1. Ca₂HfTiO₆ (space group P2₁/c): r2SCAN+U energy of formation -3.6 eV/atom
2. NaBr (space group F-43m): r2SCAN+rVV10 energy of formation -1.7 eV/atom; vs expt.: NaBr (Fm-3m): formation enthalpy -1.875 eV/atom (298 K)
3. Hf₃GeB₄ (space group P-6m2): PBEsol energy of formation -1.0 eV/atom
4. NbNCl₂ (space group C2/m): r2SCAN+rVV10 energy of formation -1.4 eV/atom
5. Li₃As₄O₁₂ (space group P-1): r2SCAN+rVV10 energy of formation -1.6 eV/atom
6. BaAl₃Si (space group P4/nmm): r2SCAN energy of formation -0.3 eV/atom
7. AuInSe₂ (space group I-42m): HSEsol energy of formation -0.4 eV/atom
8. Co₂SiB₂ (space group Cmmm): r2SCAN energy of formation -0.1 eV/atom
9. Gd2GaHf3N3 (space group C2/m): r2SCAN energy of formation -1.4 eV/atom
10. EuAg₇GaSn₃Te₄Se₈ (space group P1): r2SCAN+rVV10 energy of formation -0.4 eV/atom
11. Nd₂Si₂O₇ (space group P-1): HSE06 energy of formation -3.3 eV/atom
12. NdSmAl₂O₆ (space group R32): r2SCAN energy of formation -3.6 eV/atom
13. MnFe₂HfSb(PO₄)₆ (space group P1): r2SCAN+U energy of formation -2.4 eV/atom
14. SnTa₂O₆ (space group C2/c): HSE06 energy of formation -2.6 eV/atom
15. Tl2MgS2 (space group Ibam): r2SCAN+rVV10 energy of formation -0.8 eV/atom
16. BeSnP₂ (space group P-3m1): r2SCAN+rVV10 energy of formation 0.0 eV/atom
17. MgHfZrCN2 (space group P3m1): r2SCAN energy of formation -1.4 eV/atom
18. HgCd₃In₈Se₁₆ (space group P-4): r2SCAN+rVV10 energy of formation -0.7 eV/atom
19. RuO₃ (space group P4₂/m): r2SCAN energy of formation -0.8 eV/atom
20. ZnSc₄Ga₂SnS₁₂ (space group P2₁): r2SCAN energy of formation -1.4 eV/atom
21. TaNb₂Re₃ (space group Pm): r2SCAN energy of formation -0.2 eV/atom
22. Pd₇Al₁₂ (space group P3m1): r2SCAN energy of formation -0.7 eV/atom
23. Li2SnI4 (space group R-3m): r2SCAN+rVV10 energy of formation -1.0 eV/atom
24. HgCdP₄ (space group P2₁/c): r2SCAN+rVV10 energy of formation -0.1 eV/atom